{"compound": "R-3m Cs2O(0001) on I4/mmm SrO2(001)", "method": "r2SCAN+rVV10 with HSE06 band edges", "valence offset (film less substrate) [eV]": 3.42, "conduction offset (film less substrate) [eV]": 0.979}
{"compound": "film of Cu(100) on Ba₃Nb₂O₈(011̄2), fit 3", "method": "r2SCAN+rVV10 with HSE06 band edges", "remark": "this method failed a lab check: a barrier's change between two metals on one substrate", "electron barrier [eV]": 2.02, "hole barrier [eV]": 4.17}
{"compound": "sodium bismuth fluoride", "space_group": "No. 123", "method": "G0W0@r2SCAN (with r2SCAN's spin-orbit coupling added)", "calculated least direct gap by G0W0 with spin-orbit coupling [eV]": 7.51, "calculated excess of the least direct gap over the band gap by G0W0 with spin-orbit coupling [eV]": 1.40}
{"compound": "CsGeI₃(112̄0) covered by CsCuO(100)", "method": "r2SCAN+rVV10", "work of separation [J/m²]": 0.200, "shortest distance across [Å]": 3.21, "interface dipole [eV]": -1.41}